Mo(s) formation from MoF6(g) and 6 Zn(C2H5)2(g) with 6 Zn(C2H5)F(g), 6 C2H4(g) and 3 H2(g) as by-products | r2SCAN+rVV10//rev-vdW-DF2 (remark: this method missed its lab check, putting depositions too far uphill) | electronic reaction energy: 4.52 eV | reaction free energy with each gas at 1 bar (200 °C): -1.71 eV | reaction free energy with each gas at 1 bar (300 °C): -2.82 eV | reaction free energy with each gas at 1 bar (400 °C): -3.92 eV